Computed values

| crystal | symmetry | functional | result |
|---|---|---|---|
| LaYPdAg | Amm2 | r²SCAN | number of electrons in occupied 4d states per Pd atom 9.3; band center ε_4d − E_F of occupied Pd states -3.26 eV; number of electrons in occupied 4d states per Ag atom 9.7; band center ε_4d − E_F of occupied Ag states -5.58 eV |
| Hf₂NiRhCu₂Al₂ | No. 115 | r²SCAN | number of electrons in occupied 3d states per Cu atom 9.7; band center ε_3d − E_F of occupied Cu states -3.67 eV; number of electrons in occupied 3p states per Al atom 2.6; band center ε_3p − E_F of occupied Al states -3.32 eV |
| La₄Bi₂SbTe | No. 10 | r²SCAN+rVV10 | number of electrons in occupied 5d states per La atom 2.0; number of electrons in occupied 4f states per La atom 0.2; band center ε_4f − E_F of occupied La states -1.84 eV; number of electrons in occupied 6s states per Bi atom 1.6; band center ε_6s − E_F of occupied Bi states -10.75 eV; number of electrons in occupied 6p states per Bi atom 3.7 |
| Ti₂Pt₂InBi | No. 122 | r²SCAN | number of electrons in occupied 5p states per In atom 2.5; normalized first moment of the occupied In 5p projected density of states about the VBM -2.44 eV; number of electrons in occupied 6s states per Bi atom 1.7; normalized first moment of the occupied Bi 6s projected density of states about the VBM -11.60 eV; number of electrons in occupied 6p states per Bi atom 3.6; normalized first moment of the occupied Bi 6p projected density of states about the VBM -3.49 eV |
| Cs₂RbAgBr₅ | No. 36 | r²SCAN+rVV10 | number of electrons in occupied 5p states per Cs atom 6.0; band center ε_5p − E_F of occupied Cs states -7.04 eV; number of electrons in occupied 4p states per Rb atom 6.0; band center ε_4p − E_F of occupied Rb states -9.78 eV; number of electrons in occupied 4d states per Ag atom 9.6; band center ε_4d − E_F of occupied Ag states -3.53 eV |
| ZrNiPdAl | No. 164 | r²SCAN | number of electrons in occupied 3p states per Al atom 2.4; band center ε_3p − E_F of occupied Al states -3.04 eV |
| Sc₆MgZr | No. 123 | r²SCAN | number of electrons in occupied 3d states per Sc atom 1.9; band center ε_3d − E_F of occupied Sc states -0.87 eV; number of electrons in occupied 4d states per Zr atom 3.4; band center ε_4d − E_F of occupied Zr states -0.92 eV |
| Ca2Co | Pnma | r²SCAN+rVV10 | number of electrons in occupied 3d states per Co atom 8.0; band center ε_3d − E_F of occupied Co states -2.17 eV |
| NbTe₂ | No. 194 | r²SCAN+rVV10 | number of electrons in occupied 4d states per Nb atom 4.3; band center ε_4d − E_F of occupied Nb states -2.33 eV; number of electrons in occupied 5s states per Te atom 1.8; band center ε_5s − E_F of occupied Te states -11.10 eV; number of electrons in occupied 5p states per Te atom 4.2; band center ε_5p − E_F of occupied Te states -2.72 eV |
| NaLi₃(NO₃)₄ | No. 155 | r²SCAN | number of electrons in occupied 2p states per N atom 1.8; normalized first moment of the occupied N 2p projected density of states about the VBM -7.89 eV; number of electrons in occupied 2p states per O atom 4.5; normalized first moment of the occupied O 2p projected density of states about the VBM -3.25 eV |
| Ag₂PbThBr₈ | No. 2 | r²SCAN+rVV10 | number of electrons in occupied 4d states per Ag atom 9.9; normalized first moment of the occupied Ag 4d projected density of states about the VBM -2.27 eV; number of electrons in occupied 6s states per Pb atom 2.0; normalized first moment of the occupied Pb 6s projected density of states about the VBM -7.02 eV; number of electrons in occupied 6p states per Pb atom 1.3; number of electrons in occupied 6d states per Th atom 2.1 |
| Pt₄ZnSi₃ | No. 6 | r²SCAN | number of electrons in occupied 5d states per Pt atom 9.0; band center ε_5d − E_F of occupied Pt states -4.39 eV; number of electrons in occupied 3d states per Zn atom 10; band center ε_3d − E_F of occupied Zn states -7.35 eV; number of electrons in occupied 3p states per Si atom 2.8; band center ε_3p − E_F of occupied Si states -4.78 eV |
| LaCoNiP2 | I-4m2 | r²SCAN | number of electrons in occupied 5d states per La atom 2.2; number of electrons in occupied 4f states per La atom 0.2; band center ε_4f − E_F of occupied La states -1.91 eV; number of electrons in occupied 3d states per Co atom 7.9; band center ε_3d − E_F of occupied Co states -2.54 eV; number of electrons in occupied 3d states per Ni atom 8.8 |
| SrAg | No. 62 | r²SCAN | number of electrons in occupied 4d states per Ag atom 9.9; band center ε_4d − E_F of occupied Ag states -5.02 eV |
| Sc₅Pd₂As | No. 140 | r²SCAN | number of electrons in occupied 3d states per Sc atom 1.8; band center ε_3d − E_F of occupied Sc states -1.71 eV; number of electrons in occupied 4d states per Pd atom 9.3; band center ε_4d − E_F of occupied Pd states -3.84 eV; number of electrons in occupied 4s states per As atom 1.6; band center ε_4s − E_F of occupied As states -11.46 eV |
| Ba2Pd3As3 | Immm | r²SCAN | number of electrons in occupied 5p states per Ba atom 6.0; band center ε_5p − E_F of occupied Ba states -13.27 eV; number of electrons in occupied 4d states per Pd atom 9.4; band center ε_4d − E_F of occupied Pd states -2.85 eV; number of electrons in occupied 4s states per As atom 1.7; band center ε_4s − E_F of occupied As states -10.99 eV |
| C₂₀H₂₀Cl₄CuN₁₄ | No. 2 | r²SCAN+rVV10 | number of electrons in occupied 1s states per H atom 0.6; normalized first moment of the occupied H 1s projected density of states about the VBM -6.14 eV; number of electrons in occupied 3p states per Cl atom 5.3; normalized first moment of the occupied Cl 3p projected density of states about the VBM -2.51 eV |
| Pb2BiVO6 | Pnma | r²SCAN | number of electrons in occupied 6p states per Bi atom 1.3; normalized first moment of the occupied Bi 6p projected density of states about the VBM -3.35 eV; number of electrons in occupied 3d states per V atom 3.0; normalized first moment of the occupied V 3d projected density of states about the VBM -3.31 eV; number of electrons in occupied 2p states per O atom 4.9; normalized first moment of the occupied O 2p projected density of states about the VBM -2.35 eV |
| MnVI₄ | No. 10 | r²SCAN+U+rVV10 | number of electrons in occupied 3d states per Mn atom 5.2; normalized first moment of the occupied Mn 3d projected density of states about the VBM -4.10 eV; number of electrons in occupied 3d states per V atom 3.7; normalized first moment of the occupied V 3d projected density of states about the VBM -0.74 eV; number of electrons in occupied 5p states per I atom 5.4; normalized first moment of the occupied I 5p projected density of states about the VBM -2.34 eV |
| MnPdZn2 | Fm-3m | r²SCAN | number of electrons in occupied 3d states per Mn atom 5.7; band center ε_3d − E_F of occupied Mn states -3.23 eV; number of electrons in occupied 4d states per Pd atom 9.5; band center ε_4d − E_F of occupied Pd states -3.50 eV; number of electrons in occupied 3d states per Zn atom 10; band center ε_3d − E_F of occupied Zn states -7.57 eV |
| BaHAsO4·H2O | Pbca | r²SCAN | number of electrons in occupied 5p states per Ba atom 5.9; normalized first moment of the occupied Ba 5p projected density of states about the VBM -9.71 eV; number of electrons in occupied 1s states per H atom 0.4; normalized first moment of the occupied H 1s projected density of states about the VBM -6.28 eV; number of electrons in occupied 4s states per As atom 0.5; normalized first moment of the occupied As 4s projected density of states about the VBM -7.78 eV |
| Pd₅PtSn₂ | No. 55 | r²SCAN | number of electrons in occupied 4d states per Pd atom 9.3; band center ε_4d − E_F of occupied Pd states -2.71 eV; number of electrons in occupied 5d states per Pt atom 9.1; band center ε_5d − E_F of occupied Pt states -2.96 eV; number of electrons in occupied 5s states per Sn atom 1.4; band center ε_5s − E_F of occupied Sn states -7.48 eV |
| TlIn₂SnBr₅ | No. 36 | r²SCAN+rVV10 | number of electrons in occupied 6s states per Tl atom 1.9; normalized first moment of the occupied Tl 6s projected density of states about the VBM -4.46 eV; number of electrons in occupied 6p states per Tl atom 0.8; number of electrons in occupied 5s states per In atom 1.9; normalized first moment of the occupied In 5s projected density of states about the VBM -2.63 eV; number of electrons in occupied 5p states per In atom 0.8 |
| LaCrGeO₅ | No. 55 | r²SCAN+U | number of electrons in occupied 5d states per La atom 1.1; normalized first moment of the occupied La 5d projected density of states about the VBM -3.79 eV; number of electrons in occupied 4f states per La atom 0.2; normalized first moment of the occupied La 4f projected density of states about the VBM -2.82 eV; number of electrons in occupied 3d states per Cr atom 4.1; normalized first moment of the occupied Cr 3d projected density of states about the VBM -2.34 eV |